Simulation summary

Calculations on Ge₂STe [No. 8] with r2SCAN yield a cell length a of 7.705 Å, a lattice parameter b of 4.002 Å, a cell length c of 13.31 Å, a crystallographic density D_x of 5.108 g/cm^3, a mean nearest-neighbor separation of 2.585 Å and a lattice parameter β (conventional cell) of 105.0 degrees.
Calculations on HgV2P2O10 [Fdd2] with PBE+U yield a cell length a of 11.62 Å, a lattice parameter b of 16.48 Å and a cell length c of 7.275 Å.
With PBEsol, we obtain for Hg₂MgZnS₄ [No. 156] (ordered P3m1 structure with 20% unlike-atom pairs) a cell length a of 4.026 Å, a cell length c of 13.19 Å, a crystallographic density D_x of 5.551 g/cm^3 and a mean nearest-neighbor separation of 2.439 Å.
Calculations on MgEu₂Ga₂ [No. 127] with PBE+U yield a cell length a of 7.627 Å and a cell length c of 4.816 Å.
With r2SCAN, we obtain for Sr₂BiTaO₆ [No. 123] a cell length a of 4.243 Å, a cell length c of 8.495 Å, a crystallographic density D_x of 7.179 g/cm^3 and a mean nearest-neighbor separation of 2.230 Å.
With PBEsol, we obtain for Ga₂PAs [No. 156] a cell length a of 3.923 Å, a cell length c of 19.21 Å, a crystallographic density D_x of 4.773 g/cm^3 and a mean nearest-neighbor separation of 2.382 Å.
With PBEsol, we obtain for MoReS₆ [No. 83] (at 4 GPa) a cell length a of 5.893 Å, a cell length c of 4.521 Å, a crystallographic density D_x of 5.019 g/cm^3, a mean nearest-neighbor separation of 2.172 Å, a shortest Mo–neighbor distance in the first coordination shell of 2.260 Å and a longest Mo–neighbour distance in the first coordination sphere of 2.328 Å.
Calculations on In₃ScO₆ [No. 146] with PBEsol yield a cell length a of 5.464 Å, a cell length c of 14.50 Å, a crystallographic density D_x of 6.449 g/cm^3, a mean nearest-neighbor separation of 2.104 Å, a shortest O–neighbor distance in the first coordination shell of 2.069 Å and a longest O–neighbour distance in the first coordination sphere of 2.273 Å.